{"formula": "sulfur impurity occupying silicon site 1 in plane 4, surrounded by 4 Si, at an amorphous Ti0.50Si0.50 contact on silicon (wide sample 9)", "xc": "r²SCAN", "extra volume due to the impurity atom [Å³]": -0.939, "energy left over after taking out the dopant atom [eV]": 2e-05, "magnitude of the residual volume change after removing the dopant [Å³]": 0.038}
{"formula": "B-doped Co Σ9(221) grain boundary (interstitial site 1)", "xc": "r2SCAN (VASP)", "ΔE_seg per defect [eV]": -1.71}
{"formula": "O2 on -3%-strained Ru(0001) at an oxygen coverage of 3/4 ML", "xc": "r2SCAN (VASP)", "O2 dissociation barrier height [eV]": 0.86, "reaction energy for dissociative O2 adsorption [eV]": -2.34, "work function prior to adsorption of O2 [eV]": 6.44}
{"formula": "Si diffusion via Si⁰-Ge-O (Ge on the Si³⁺ site) in SiO2/Si(001) interface model A (entry 1, d(Si-Si) = 2.39 Å, ∠Si-O-Si = 118°)", "xc": "HSE06", "E_f (relative to the atom in c-Si) [eV]": 3.58, "E_final − E_initial for the jump [eV]": -0.330, "migration energy barrier [eV]": 1.22}
{"formula": "O-covered Ir monolayer on Ir/Os(0001) under a strain of +1%", "xc": "PET-MAD (a learned potential)", "adsorption energy of atomic oxygen at 1/4 monolayer coverage [eV]": -2.96, "O adsorption energy (θ = 1/4 → 1/2 ML) [eV]": -2.54, "differential O adsorption energy from 1/2 to 1 ML [eV]": -1.40, "ν(O–surface) at 1/4 ML coverage [cm⁻¹]": 449}
{"formula": "oxygen on the (0001) face of hafnium subjected to -2% strain", "xc": "BEEF-vdW (Quantum ESPRESSO)", "adsorption energy of atomic oxygen at 1/4 monolayer coverage [eV]": -5.81, "O adsorption energy (θ = 1/4 → 1/2 ML) [eV]": -5.67, "differential O adsorption energy from 1/2 to 1 ML [eV]": -5.12, "change in surface work function upon adsorption of 1/4 ML [eV]": -0.13, "ν(O–surface) at 1/4 ML coverage [cm⁻¹]": 437}
{"formula": "a (10-14) grain boundary in Ru with Cl in hole 2", "xc": "LDA (SIESTA, on a learned potential's structure, single-ζ)", "specific resistance [fΩ m²]": 0.6721}
{"formula": "S for Ge in plane 3 (site 7, with 2 Ge and 2 Si as neighbours) at a contact of amorphous Ti0.50(Si,Ge)0.50 on Si0.5Ge0.5, wide sample 1", "xc": "r2SCAN (VASP, relaxed)", "E_seg relative to the bulk [eV]": -1.64, "change in n-type Schottky barrier height [eV]": -0.377, "extra volume due to the impurity atom [Å³]": 2.33}